| Compound | Case | Theory | Remark | Passivation energy with respect to molecular Cl<sub>2</sub> for E<sub>F</sub> at midgap of amorphous InGaZnO<sub>4</sub> (exothermic < 0) [eV] | Reaction energy of passivation by HCl with release of 1/2 H<sub>2</sub>, Fermi level at midgap of amorphous InGaZnO<sub>4</sub> (negative = exothermic) [eV] |
|---|---|---|---|---|---|
| Cl-decorated O vacancy near the interface of amorphous SiO<sub>2</sub> on amorphous InGaZnO<sub>4</sub> (interface model 2) | in the amorphous InGaZnO<sub>4</sub>, 0.5 Å away from interface 2 | DFT (r2SCAN) | one site in one model; the defect moves or rebonds away from this site; a lower structure may be missing; includes a wider rearrangement of the stack; not checked against measurements | -1.17 | -0.21 |